Compound; Space group; Method; Mean nearest-neighbour (NN) distance of cobalt for a coordination number of 4 [Å]
Fe2Co3ZnO8; Imm2; DFT (PBEsol); 1.904